First-principles data

Cd₄CaSrSb₄(010) in C2/m, monoclinic, 4.7 Å film / DFT-PBEsol / CBM depth below vacuum: 3.26 eV
Al₃Ga₂InAs₆(010) in Cm, monoclinic, 12.2 Å film / DFT-PBEsol / CBM depth below vacuum: 4.30 eV
MoWTeS₃, 2D sheet / DFT-PBE (remark: doubtful) / CBM depth below vacuum: 3.37 eV
GaInSe₂ in R3m, rhombohedral, 2D sheet, 3 layers / HSE06@PBE (remark: doubtful) / CBM depth below vacuum: 4.17 eV
Pb₂SSe(101̄0) in R3̄m, rhombohedral, 6.1 Å film / DFT-PBE / CBM depth below vacuum: 4.11 eV
Bi₄Sb₂STe₈ in C2/m, monoclinic, 2D sheet, 1 layer / DFT-r2SCAN / CBM depth below vacuum: 4.36 eV
MgSiO₃(100) in C2/m, monoclinic, 5.2 Å film / HSE06@PBE / CBM depth below vacuum: 3.18 eV
SnPbSSe(112̄0) in R3m, rhombohedral, 8.5 Å film / DFT (LDA) / CBM depth below vacuum: 3.83 eV